DFT results

When a (110)-oriented surface of PbO<sub>2</sub> in I4/m, #87 (slab thickness = 15.9 Å) is calculated with r²SCAN, the mean nearest-neighbour (NN) spacing is 2.157 Å, the film thickness measured between the outermost atomic centers is 15.20 Å and the shortest interatomic distance is 2.114 Å. We ran r²SCAN on a sheet of Hf2SnSe6 and found that its calculated energy separation between the highest filled and lowest empty states is 0.531 eV. When the O<sub>i</sub> (q = 0) defect in NaAg<sub>2</sub>BiBr<sub>6</sub> in R3, #146 (30-atom supercell, referenced to the pure elements) is calculated with GGA-PBEsol, the ΔE<sub>f</sub> is 0.26 eV. When NbWPd<sub>2</sub>Si<sub>2</sub> in P2<sub>1</sub>/m, #11 is calculated with GGA-PBEsol, the cell volume per atom is 14.5 Å^3/atom. When a (110)-oriented surface of V<sub>3</sub>Mo in Fm-3m, #225 (slab thickness = 6.4 Å) is calculated with GGA-PBEsol, the WF is 4.87 eV. When a (10-10)-oriented surface of CoO in P6<sub>3</sub>mc, #186 (slab thickness = 4.7 Å) is calculated with r²SCAN (remark: not the ground state; doubtful), the WF is 5.41 eV. Measurements on CoO (Fm-3m) find a work function of 4.6 eV (photoemission spectroscopy). We ran SevenNet-0 (machine-learned potential) on Y<sub>2</sub>PdAs<sub>2</sub> in P6<sub>3</sub>mc, #186 and found that its cell volume per atom is 22.3 Å^3/atom. We ran PET-OMat-S (machine-learned potential) on Co5RuGe2Si in Amm2 and found that its cell volume per atom is 12.0 Å^3/atom.